SrPtO₃ (Cmcm) | DFT-r2SCAN | net magnetic moment μ: 0.00 μB per atom
Mg₄CdSe₅ (I4̄) | HSEsol | net magnetic moment μ: 0.00 μB per atom
CuAu₇ (C2/m) | DFT-r2SCAN | ΔH_f: 0.03 eV/atom
K₃Au₃Bi₂ (R3̄m) | r2SCAN+rVV10 | ΔH_f: -0.41 eV/atom
YOsP (Pnma) | DFT-r2SCAN | bulk modulus B: 162 GPa
SnO2 (Cm) | DFT-HSE06 | net magnetic moment μ: 0.00 μB per atom
MnRuOs (Amm2) | DFT-r2SCAN | highest magnetic moment on any atom: 3.23 μ_B | magnetization: 0.00 T | unsigned degree of spin polarisation at E_F: 0.0 % | energy of the lowest non-ferromagnetic order relative to the ferromagnetic state: -198 meV per magnetic atom
Cs₂KSb (F4̄3m) | HSEsol | calculated lowest direct bandgap: 1.78 eV | ρ: 4.15 g/cc | energy above the convex hull of competing phases: 22 meV per atom
PdBr₂ (palladous bromide) (Pnnm) | DFT-HSE06 | calculated lowest direct bandgap: 2.22 eV
Ba2BiVO6 (Cmc21) | DFT-HSE06 | calculated bandgap: 4.03 eV
GeF₂ (germanium(II) fluoride) (Pbcn) | DFT-HSE06 | calculated lowest direct bandgap: 4.89 eV
Cu3ScO6 (R-3m) | DFT-r2SCAN | volume: 14.5 Å^3/atom
BiZnO2Cl (P4mm) | r2SCAN+rVV10 | net magnetic moment μ: 0.00 μB per atom
KNa₂ZnH₅ (I4/mcm) | DFT-r2SCAN | volume: 13.7 Å^3/atom
TaOF₃ (tantalum oxide trifluoride) (P2₁2₁2₁) | r2SCAN+rVV10 | calculated bandgap: 5.23 eV
tellurobismuthite (dibismuth tritelluride) | rev-vdW-DF2 | ρ: 7.56 g/cc | energy above the convex hull of competing phases: -46 meV per atom; vs observed: density 7.7 g/cm³ (300 K)